DFT results

crystal	symmetry	method	resistivity times mean free path along worst axis [×10⁻¹⁶ Ω m²]
La3Ag4Ga2	C2/m	r2SCAN meta-GGA	21.3